Calculated properties

Formula, System, Method, Remark, "Ta 4f7/2 binding energy (referenced to the Fermi level, calibrated to one measured line) [eV]", EB(Ta 4f7/2) − EB(substrate Ta 4f7/2) [eV]
bare Ta(110) surface, "surface Ta atom (bonded to 10 Ta, and to Cl of the adsorbate; level with the adsorbate-free surface's top heavy atom; one of 5 alike) beside the adsorbed product of the step WCl5 → WCl4* + Cl*, coverage 0.81 per nm²", RPBE ΔSCF on r2SCAN+rVV10 geometries, "its lab check passed, but had no case like this; the product may have lower forms", 21.96, 0.40